Calculated properties

Au₂NPdV₂ (P3̄m1)
functional: r2SCAN
volume per atom: 14 A^3/atom

BiHLa₄O₃Te (Pmm2)
functional: HSE06
volume per atom: 22 A^3/atom